Calculated properties

crystal; space group; functional; calculated bandgap energy [eV]
CuGaBr4; P-42c; r2SCAN; 2.01
Cs2RbYF6; Fm-3m; r2SCAN; 7.22
LiCo2O3; P-1; r2SCAN+U; 0.92
CeCrOsO6; P312; r2SCANh; 1.88